DFT results

Formula	Symmetry	Theory	ΘD (elastic) [K]
Pd3Ag2Hg2	C2/c	PET-MAD-S 1.6 (machine-learned potential)	201.8
Ni3Cu2Al3	P-1	DFT (PBEsol)	452.9
Cs2HfCl5I	I4mm	DFT (PBEsol)	122.9
La2OSe2	Cmc2_1	DFT (PBEsol)	243.9
LaAgSi	Cmcm	DFT (PBEsol)	311.3
Ca4MgTe4S	Immm	SevenNet-0 (machine-learned potential)	243.0
Cu2Al2S3Te	C2	DFT (r2SCAN)	351.8
Nb2TiC3	C2/m	DFT (PBEsol)	827.5